First-principles data

We ran PBEsol+D3(BJ) on LiBiBa6N2 in P-6m2 (remark: doubtful) and found that its average DOS within approximately ±0.4 eV of the Fermi level is 0.608 states/eV per atom.